First-principles data

With binary-encounter-Bethe (BEB) theory on G0W0 levels//ωB97X-D3(BJ), we obtain for gaseous GaH2Me (name: dihydrido(methyl)gallium) (remark: not checked against measurements) an electron energy E_max at peak ionization cross section of 72 eV.
With binary-encounter-Bethe (BEB) theory on G0W0 levels//ωB97X-D3(BJ), we obtain for gaseous SnH2(OMe2) (name: (dimethyl ether)dihydridotin) (remark: not checked against measurements) an electron energy E_max at peak ionization cross section of 64 eV.
Calculations on gaseous GeMe3(CF3) (name: trimethyl(trifluoromethyl)germane) with binary-encounter-Bethe (BEB) theory on Hartree-Fock orbitals with an ωB97M-V threshold (remark: not checked against measurements; its ionization threshold is unsure) yield an electron energy E_max at peak ionization cross section of 86 eV.
With binary-encounter-Bethe (BEB) theory on G0W0 levels//ωB97X-D3(BJ), we obtain for gaseous B(O)Me (name: methyloxoboron) (remark: not checked against measurements) an electron energy E_max at peak ionization cross section of 83 eV.